Task: estimate the r2SCAN ΔSCF on r2SCAN+rVV10 geometries result for a Co atom (in C11H10Co2O5; bonded to 4 C and Co, and to O of the surface) of the adsorbed product of the step CCTBA → CO* + C11H10Co2O5* (CCTBA dissociates at its Co-C bond) on clean monoclinic HfO2(-111) surface (surface coverage 0.76 nm⁻²) (remark: not checked against measurements; the product may have lower forms; less sure for a transition metal in a compound).
Answer: core-level Co 2p3/2 binding-energy shift (relative to Co bonded to 5 C and Co in gaseous CCTBA) -0.90 eV, initial-state part of the Co 2p3/2 shift (relative to Co bonded to 5 C and Co in gaseous CCTBA) 0.08 eV and final-state (screening) part of the Co 2p3/2 shift (relative to Co bonded to 5 C and Co in gaseous CCTBA) -0.98 eV